Computed values

## fluorine-terminated m-HfO2(-111) with a F surface density of 18.3 nm⁻², etch step *HfF4 + HCl(g) → *HfF4-Cl + H (on 1 O) (HCl splitting its H-Cl bond), one Hf at the site coordinated before the step to O at 1.96, 1.98 and 2.22 Å and F at 2.01, 2.05, 2.14 and 2.34 Å, 1.31 nm² simulation cell
transition-state theory on rev-vdW-DF2//r2SCAN+rVV10 results
remark: not checked against measurements; the surface is metastable, as it has a lower form
log10(rate/s⁻¹) per free site, from the gas at 1 Torr and 25 °C: -13.2
log10(rate/s⁻¹) per free site, from the gas at 1 Torr and 250 °C: -6.6
log10(rate/s⁻¹) per free site, from the gas at 1 Torr and 600 °C: -3.0
base-10 logarithm of the forward rate constant in s⁻¹ at 25 °C, with the adsorbed state as the initial state: -7.2
base-10 logarithm of the forward rate constant in s⁻¹ at 250 °C, with the adsorbed state as the initial state: 1.1

## amorphous InGaZnO4, Ga atom (with a share of the trapped electrons; neighbours O at 1.81, 1.86 and 1.92 Å; nearest metal In at 2.59 Å; 2.5 Å from the defect) at interstitial H (charge -1; as a hydroxyl; nearest metals Zn at 2.4 Å, Zn at 2.5 Å, Ga at 2.5 Å, Ga at 2.5 Å and In at 2.8 Å)
HSE06 ΔSCF on r2SCAN geometries results
remark: not checked against measurements; a learned potential made the glass; metals trap two of the electrons, and in HSE06 such forms are almost never as stable as charge +1; without the cell's charged background, about 0.2 eV higher per unit of positive charge
Ga 2p chemical shift in binding energy, referenced to the average of all Ga sites in the defect-free film: -0.50 eV

## Pca2₁ Hf0.5Zr0.5O2 with 3.12% Sr on cation sites, compensated by vacancies on 1.56% of O sites, (111) layer strained biaxially by +2%, random alloy modelled by a single Zr16Hf15SrO63 SQS, no domain walls, long axis as 1 and polarization direction as 3, fluorite taken as the nonpolar reference
r2SCAN+rVV10 results
remark: not checked against measurements
stiffness matrix element C44: 81 GPa
stiffness matrix element C55: 67 GPa
stiffness matrix element C66: 101 GPa

## low quartz (silica), Ge–Al defect pair (Ge_Si–Al_Si), charge -1, atom: Al with 4 O at 1.73 to 1.74 Å, part of the defect
PBEsol ΔSCF on r2SCAN geometries results
remark: such values missed their lab check, which had only other elements
Al 2p BE shift referenced to the aluminum-on-silicon defect with charge -1: 0.01 eV

## bare Ru(0001), aniline adsorbed, 1.01 nm² cell
transition-state theory on r2SCAN+rVV10 results
Arrhenius activation energy Ea,des for desorption of the intact molecule, T = 250 °C: 3.46 eV
base-10 logarithm of the Arrhenius A factor for non-dissociative desorption in s⁻¹ at 250 °C: 19.0
log10 k_des (k_des in s⁻¹) for desorption of the intact molecule at 150 °C: -22.2
log10 k_des (k_des in s⁻¹) for desorption of the intact molecule at 250 °C: -14.3
log10 k_des (k_des in s⁻¹) for desorption of the intact molecule at 350 °C: -8.9
log10 k_des (k_des in s⁻¹) for desorption of the intact molecule at 450 °C: -5.1

## reaction CO* → C* + O* on Ir(111) precovered with 3.9 CH per nm², 1.03 nm² surface supercell
rev-vdW-DF2 results
remark: this method missed its lab check on clean surfaces' barriers
barrier height from the adsorbed reactant to the transition state: 3.42 eV
activation barrier for the back reaction starting from separately adsorbed products: 1.75 eV
Ea,app (from the gas-phase reactant): 1.41 eV
ETS(covered) − ETS(clean), both relative to the gas phase: 0.47 eV

## wurtzite GaN alloyed with Be and Ti at 4.17% and 4.17% of the cation sites, respectively, fully relaxed, single Ga44Be2Ti2N48 SQS
r2SCAN+rVV10 results
average Bader charge of Ga: 1.66 e
average Bader charge of Be: 1.73 e
average Bader charge of Ti: 2.05 e
average Bader charge of N: -1.68 e

## amorphous MoO3 with 4.1 OH per nm² (a model of molybdenum's native oxide), carrying the product of Mo(CO)6 → Mo(CO)5* + CO, reaction Mo(CO)5* + H2 → Mo(CO)4(H2)* + CO, 1.46 nm² surface unit cell
rev-vdW-DF2//r2SCAN+rVV10 results
remark: not checked against measurements; from a constrained structure, not a true saddle; one patch of a glass that a learned potential made; the precursor's own reaction is doubtful
energy barrier with respect to the adsorbed state: 1.39 eV
apparent activation energy relative to the separated reactants: 1.27 eV